Simulation summary

Compound & Symmetry & System & Theory & Remark & Result & expt. \\
\hline
Ag$_{2}$HgOSeSiTe$_{2}$ & #8 & - & SevenNet-0 (machine-learned potential) & - & volume 26.8 Å³/atom & - \\
FeNb$_{2}$O$_{6}$ & #12 & - & LDA+U & - & largest spin moment on one atom 3.719 μB & FeNb2O6 (Pbcn): ordered moment = 3.87 μB (for Fe, 4.2 K) \\
Zn7S6Se & R3m & neutral S vacancy (site 6 of 6), 42-atom cell, from the pure elements & DFT-PBEsol & - & formation energy 3.69 eV & - \\
Pb8S4SeTe3 & P-1 & neutral Pb-on-S antisite (site 1 of 2), 32-atom cell & r2SCAN+rVV10 & - & calculated gap between filled and empty levels 0.000 eV & - \\
Al$_{4}$CoCu$_{2}$ & #12 & - & rev-vdW-DF2 & - & density of states within about 0.2 eV of the Fermi level 0.499 states/eV per atom & - \\
C$_{4}$OTi$_{5}$ & #166 & Cl incorporated on the C sublattice (site 1 of 2), sublattice concentration 1/16 & r2SCAN+rVV10 & - & substitution energy 1.17 eV & - \\
(010)-oriented CdHg$_{2}$SeTe$_{2}$ surface & #36 & 7.8 Å thin film & hybrid DFT (HSE06) & - & calculated smallest direct gap 1.584 eV & - \\
Sc2Cr2CSi2 & C2/m & - & PBEsol+DMFT & - & calculated band gap 0.00 eV & - \\
AtO$_{6}$RhSr & #149 & neutral At self-interstitial, 27-atom supercell & DFT (r2SCAN) & - & largest shift of a host atom 0.603 Å & - \\
(001)-oriented Al$_{6}$Ir$_{5}$ surface & #71 & 6.3 Å thin film & SevenNet-0 (machine-learned potential) & - & surface energy 1.78 J/m2 & - \\
CdHg4SSe4 & I-4m2 & (100) surface, 6.4 Å film & DFT-PBEsol & - & ionization potential 5.34 eV & - \\
(100)-oriented Al$_{2}$SiZr surface & #139 & 9.6 Å thin film & hybrid DFT (HSE06) & - & work function 4.45 eV & - \\
Sb$_{2}$SnSr$_{2}$ & #127 & neutral H in an interstitial position, 30-site supercell, all Δμ = 0 relative to the elemental phases & DFT (LDA) & doubtful: it includes the strain energy of another functional's geometry & formation energy -0.03 eV & - \\
(110)-oriented MgSb$_{2}$Sn surface & #122 & 6.9 Å thin film & HISS & - & calculated smallest direct gap 0.873 eV & - \\
(001)-oriented IrN$_{2}$ surface & #14 & 4.6 Å thin film & DFT-PBEsol & - & calculated band gap 0.00 eV & - \\
CaF$_{4}$Mg & #15 & - & HSE12s & - & calculated widest gap near the Fermi level 9.887 eV; calculated gap between filled and empty levels 9.887 eV & - \\
Nb$_{2}$S$_{3}$Se$_{5}$W$_{2}$ & #6 & neutral W monovacancy (next to 2 S and 4 Se), 24-atom supercell & r2SCAN+D3(BJ) & - & mean outward shift of the defect site's first shell of neighbours 0.097 Å; largest shift of a host atom 0.520 Å & - \\
CoPdPt$_{4}$ & #123 & - & DFT-PBEsol & - & lowest optical phonon at the zone centre (negative if imaginary) 61.39 cm⁻¹ & - \\
(0001)-oriented Co$_{2}$Y$_{3}$ surface & #164 & 11.6 Å thin film & DFT (LDA) & - & density of states within about 0.2 eV of the Fermi level 0.718 states/eV per atom & - \\
(110)-oriented Al$_{3}$AuY$_{4}$ surface & #123 & 10.1 Å thin film & DFT (r2SCAN) & - & density of states within about 0.2 eV of the Fermi level 0.615 states/eV per atom & - \\
(100)-oriented Ag$_{6}$Pd$_{2}$Pt surface & #12 & 16.9 Å thin film & hybrid DFT (HSE06) & doubtful: it includes the strain energy of another functional's geometry & surface energy 1.11 J/m2 & - \\
Mg3CdZn3O7 & Cm & neutral Mg vacancy (site 1 of 3), 28-atom cell, from the pure elements & vdW-DF2 & doubtful: it includes the strain energy of another functional's geometry & formation energy 8.51 eV & - \\
(010)-oriented V$_{4}$W$_{5}$ surface & #12 & 8.6 Å thin film & DFT (r2SCAN) & - & calculated band gap 0.00 eV & - \\
Mg3HgSe4 & Pmn21 & Bi substituting for Hg, 1 in 4 & DFT (r2SCAN) & - & calculated widest gap near the Fermi level 1.457 eV; calculated gap between filled and empty levels 0.371 eV & - \\
ScIn4N5 & Cm & (010) surface, 7.0 Å film & HISS & - & calculated band gap 2.13 eV & - \\
(11$\bar{2}$0)-oriented AlAs$_{3}$In$_{4}$Sb$_{2}$ surface & #160 & 4.4 Å thin film & hybrid DFT (HSE06) & - & calculated band gap 2.04 eV & - \\
(001)-oriented FeGaPt$_{3}$ surface & #15 & 6.6 Å thin film & DFT (r2SCAN) & - & density of states within about 0.2 eV of the Fermi level 0.513 states/eV per atom; largest spin moment on one atom 3.519 μB & - \\
LaCN2F & Cmcm & (100) surface, 3.8 Å film & DFT (r2SCAN) & - & surface energy 0.48 J/m2 & - \\
CaCu2Zn2 & I4/mmm & - & DFT-PBEsol & - & calculated band gap 0.00 eV & - \\
Ge$_{2}$W & #139 & As incorporated on the Ge sublattice, sublattice concentration 1/18 & r2SCAN-L & doubtful: it includes the strain energy of another functional's geometry & substitution energy 0.27 eV & - \\
Hf$_{3}$S$_{3}$Se$_{2}$Te & - & neutral antisite Te on the S sublattice in a sheet, 36-atom supercell & HSEsol & - & calculated widest gap near the Fermi level 1.052 eV; calculated gap between filled and empty levels 1.052 eV & - \\
GaAs & P42/mnm & (100) surface, 10.4 Å film & hybrid DFT (HSE06) & - & surface energy 0.43 J/m2 & GaAs (F-43m): surface energy = 0.76 J/m² ((110) face, fracture surface energy) \\